Computed values

| compound | space group | case | theory | remark | calculated minimum vertical band gap [eV] |
|---|---|---|---|---|---|
| FeSeS | P213 | - | r2SCAN | - | 0.728 |
| Cs2NiH4 | I4/mmm | (100) surface, 12.2 Å film | HSEsol | - | 2.737 |
| tetragonal BeS5Zn4 | I-4m2, #119 | (100) surface plane, 3.7 Å thick | HSE06 | - | 4.076 |
| rhombohedral Al4AsInP4 | R3m, #160 | - | HSE06 | - | 2.804 |
| orthorhombic IrPTe | Pbca, #61 | (001) surface plane, 6.1 Å thick | HSE06 | - | 1.602 |
| In3Ga2P3Sb2 | Cm | - | HSE06 | - | 0.666 |
| orthorhombic CsF3Sn | Pnma, #62 | - | r2SCAN | doubtful: this method may have relaxed the cell to another structure than the given one | 4.045 |
| wolframite-type O4ScTa | - | (110) surface plane, 7.3 Å thick | GW (G₀W₀@r2SCAN) | - | 6.356 |
| tetragonal F6Li2Sn | P42/mnm, #136 | - | PBEsol | - | 5.088 |
| tetragonal AlBN2 | P-4m2, #115 | (100) surface plane, 9.8 Å thick | HSE06 | - | 3.741 |
| orthorhombic Cu2S3Sn | Fdd2, #43 | (010) surface plane, 5.7 Å thick | HSE06 | - | 1.257 |
| monoclinic ClO2SbSr | P21/m, #11 | (010) surface plane, 8.3 Å thick | HSE06 | - | 4.283 |